Simulation summary

Q: What does GGA-PBEsol give for Ta2NbGe6 (C222)?
A: The lowest zone-center optical phonon frequency (negative if imaginary) is 84.11 1/cm, the dimensionless electron–phonon coupling λ_el-ph is 0.571 and the electronic mean free path ℓ at room temperature is 4.816 nm.

Task: estimate the HSE06 result for TaRu3Ge2 (P4/mmm).
Answer: calculated band gap 0.00 eV

Task: estimate the GGA-PBEsol result for TaVC2 (P4/mmm).
Answer: V/N 10.0 Å3/atom

Task: estimate the PBE0-1/3 result for SnHg2Zn2Te5 (R3m).
Answer: V/N 34.1 Å3/atom

Task: estimate the HSE06 result for CuRh3Al4 (Im-3m).
Answer: calculated band gap 0.00 eV

Q: What does HSE06 give for Ta2WSiC4 (P3m1)?
A: The lowest zone-center optical phonon frequency (negative if imaginary) is 59.07 1/cm.

Q: What does LDA give for Sb3Te2 (R-3m)?
A: The N(E) within ~0.2 eV of E_F is 0.615 states/eV per atom.

Q: What does rev-vdW-DF2 give for HgGaI (P3m1)?
A: The elastic modulus C33 is 15.51 GPa, the elastic modulus C44 is 13.23 GPa, the ν (Hill average) is 0.277, the polycrystalline P-wave velocity is 1.965 km/s, the shear sound speed (polycrystalline) is 1.091 km/s and the elastic Debye temperature θ_D is 113.2 K.

Task: estimate the r²SCAN+SOC result for Cd4SnTe5 (Immm).
Answer: N(E) within ~0.2 eV of E_F 0.165 states/eV per atom

Q: What does r²SCAN+D4 give for Sr3BPO3 (P63/mmc)?
A: The lowest zone-center optical phonon frequency (negative if imaginary) is 63.04 1/cm, the average electronic part of the relative permittivity is 4.386, the direction-averaged n(0) is 2.094 and the birefringence n_∥ − n_⊥ relative to the optic axis is -0.086.

Task: estimate the HLE17 result for Sn2TaSb3O12 (P1).
Answer: calculated band gap 0.55 eV

Task: estimate the HSE06 result for FeCoAl2 (Fm-3m) (at 15 GPa).
Answer: V/N 10.5 Å3/atom

Q: What does vdW-DF3-opt2 give for AlPO3Se (P1)?
A: The V/N is 17.6 Å3/atom.

Q: What does r²SCAN give for SrCdSn (P63mc)?
A: The E_f is -0.63 eV atom⁻¹.

Task: estimate the G0W0+BSE result for Rb2AsF5 (I4mm).
Answer: E_B of the lowest-lying direct exciton 2.511 eV, optical gap (lowest bright exciton) 5.742 eV and real part of the complex refractive index at 589 nm with excitonic effects 1.498

Task: estimate the HISS result for CuAlGaS3Br (Cm) (+3% shear strain between [001] and [010]).
Answer: calculated band gap 3.05 eV

Task: estimate the r²SCAN result for Na3Ag2AuF6 (C2/m) (ε_biax = -0.8% in the (001) plane).
Answer: lowest zone-center optical phonon frequency (negative if imaginary) 47.70 1/cm, average electronic part of the relative permittivity 3.255 and direction-averaged n(0) 1.804

Q: What does DD-r²SCANH give for BS (R3m)?
A: The calculated band gap is 3.28 eV.
Measurements on BS (rhombohedral (r-BS), R-3m) find an optical gap of 3.1 eV (powder, absorption onset at 400 nm, p-type, UV-vis absorption).

Q: What does PET-MAD-S 1.6 (machine-learned potential) give for CdScAsS (R3m)?
A: The E_f is -1.02 eV atom⁻¹.

Q: What does GGA-PBEsol give for WRu2Pd (P4/mmm)?
A: The elastic Debye temperature θ_D is 483.7 K.

Q: What does r²SCAN give for AuBPAs (Pmm2)?
A: The crystallographic density D_x is 7.948 g/cm³, the nearest-neighbor distance averaged over all atoms is 2.089 Å, the unit-cell parameter a is 3.206 Å, the b is 3.371 Å, the lattice parameter c is 6.063 Å and the mean Au-site bond distance (CN = 4) is 2.499 Å.

Q: What does GGA-PBEsol give for Al2PSb (Pmc21) (under uniaxial strain of +2.4% in the [001] direction, other dimensions fixed)?
A: The lowest zone-center optical phonon frequency (negative if imaginary) is 53.10 1/cm.

Task: estimate the PET-OMAD-S (machine-learned potential) result for PbGeSi4 (P3m1).
Answer: lowest zone-center optical phonon frequency (negative if imaginary) 20.24 1/cm

Task: estimate the HSE06+D3 result for bismuth selenide bromide (P21/m) (lattice fixed to that of BiTeBr).
Answer: nearest-neighbor distance averaged over all atoms 2.867 Å and mean Se-site bond distance (CN = 3) 2.836 Å